Simulation summary

Calculations on perovskite lanthanum lutetium oxide (+0.8% biaxial strain in the (010) plane) with DFT-PBEsol yield an electron band mass of 1.89 m₀.

With r2SCAN+D3(BJ)-ATM, we obtain for fluorite-type SrCl2 [Fm-3m] (-1% biaxial strain in the (001) plane) (remark: doubtful) an electron band mass of 0.72 m₀.

Calculations on O<sub>5</sub>Y<sub>2</sub>Zr [Pnma, orthorhombic] (+1% uniaxial strain along [001]) with DFT-PBEsol yield an electron band mass of 0.56 m₀.

With DFT-r2SCAN, we obtain for a sheet of Ga4Se3Te3 (on the lattice of Sb4Se3Te3) (remark: doubtful: a control may not isolate what it is meant to, or may not be quite as described) an electron band mass of 0.19 m₀.

With DFT-PBE, we obtain for GaInO<sub>6</sub>Y<sub>2</sub> [P-6m2, hexagonal] an electron band mass of 0.37 m₀.

Calculations on La<sub>2</sub>LuO<sub>6</sub>Y [P3m1, trigonal] (+1.5% uniaxial strain along [11-20]) with DFT-PBE (remark: doubtful) yield an electron band mass of 1.62 m₀.

Calculations on Mo<sub>4</sub>S<sub>7</sub>Se [P3m1, trigonal] (-1.5% biaxial strain in the (0001) plane) with DFT (LDA) yield an electron band mass of 0.54 m₀.

Calculations on CdCl<sub>4</sub>Hg [C2/m, monoclinic] with PBE+D3(BJ) yield an electron band mass of 0.42 m₀.

With DFT-PBE, we obtain for Na2MnZnP2 [P-4m2] an electron band mass of 0.48 m₀.

With DFT-PBEsol, we obtain for AlNbO4 [P21/c] (at 3 GPa) (remark: doubtful) an electron band mass of 1.12 m₀.

With PBE+D3(BJ), we obtain for Mo<sub>2</sub>SSe<sub>3</sub> [P3m1, trigonal] an electron band mass of 0.55 m₀.

Calculations on Li<sub>4</sub>N<sub>2</sub>Pb [I4<sub>1</sub>/amd, tetragonal] with PBE+D3(BJ) (remark: doubtful: the gap is so narrow that the bands may be inverted) yield an electron band mass of 0.16 m₀.

Calculations on BiO<sub>6</sub>Pb<sub>2</sub>Ta [Pmm2, orthorhombic] with DFT-PBEsol yield an electron band mass of 0.51 m₀.

Calculations on O<sub>5</sub>SbTa [I4mm, tetragonal] with PW91 yield an electron band mass of 0.94 m₀.

With WC, we obtain for Ge2N2O [Cc] an electron band mass of 0.33 m₀.

Calculations on AlBN<sub>2</sub> [Pmm2, orthorhombic] (at 1 GPa) with GLLB-SC yield an electron band mass of 0.49 m₀.